{"compound": "Ba3Tb8C4Cl14", "space_group": "P-3", "method": "r²SCAN+rVV10", "bulk modulus B_0 [GPa]": 26}
{"compound": "CaLu3Mg2Ga3", "space_group": "Amm2", "method": "r2SCAN", "bulk modulus B_0 [GPa]": 60}